Crystal, Space group, Functional, Average volume per atom [Å³/atom]
MgSnF6, R-3, r²SCAN, 13
BrIZr, Pnnm, r²SCAN, 30
In2Al3BiSb4, R3m, HSE06+D3, 31
Cu6In2Lu3O12Sc, C2/m, r2SCAN+U, 14
Hf2Mo3Si, R-3m, r²SCAN, 17
NiPtS2, P42/m, r²SCAN, 16
Lu3SiSe2, Immm, r²SCAN, 23
ErGa7, Fm-3m, r²SCAN, 19